Calculations on Hf3N2 (space group R3m) with GGA-PBEsol yield a ρ(300 K) of 89 micro-ohm cm.
Calculations on ZnCu2Ni (space group P4/mmm) with LDA yield a near-Fermi-level density of states (DOS, window half-width ≈ 0.2 eV) of 0.277 states/eV per atom and an avg. Fermi velocity vF of 6.612 10⁵ m/s.
With rev-vdW-DF2+U, we obtain for K2CrOCl5 (space group Cm) (remark: doubtful) an electron effective mass of 6.42 m0.
Calculations on ordered Rb0.6Na0.2Li0.2I (space group Imm2) with r²SCAN yield an electron effective mass of 0.32 m0.